First-principles data

[r2SCAN] Al4Co2Nb [#166]: cell volume per atom = 14.1 Å³/atom
[r2SCAN] Ga7YGd24O48 [#8]: cell volume per atom = 14.0 Å³/atom